Simulation summary

Ru2Co (space group C2/c, #15) / LDA / mean distance d_avg of the 12 nearest atoms from the Co site 2.566 Å
Co3Al4 (space group C2/m, #12) / PBEsol / mean distance d_avg of the 12 nearest atoms from the Co site 2.568 Å
Fe5Co2 (space group C2/m, #12) / PBEsol / mean distance d_avg of the 12 nearest atoms from the Co site 2.548 Å
Co3Cu5 (space group P2/m, #10) / PBE / mean distance d_avg of the 12 nearest atoms from the Co site 2.537 Å
CoAgCu2 (space group P2/m, #10) / PBE / mean distance d_avg of the 12 nearest atoms from the Co site 2.658 Å
CoRh (space group C2/m, #12) / PBE / mean distance d_avg of the 12 nearest atoms from the Co site 2.608 Å
CoCu (space group C2/m, #12) / PBE / mean distance d_avg of the 12 nearest atoms from the Co site 2.522 Å